First-principles data

| Compound | Space group | Theory | Elastic constant C44 [GPa] | Poisson's ratio (Hill average) | Longitudinal speed of sound in a polycrystal [km/s] | Transverse speed of sound in a polycrystal [km/s] | Elastic Debye temperature [K] |
|---|---|---|---|---|---|---|---|
| BVO4 | I41/amd | PET-OMAD-S (machine-learned potential) | 177.1 | 0.251 | 10.49 | 6.049 | 1005 |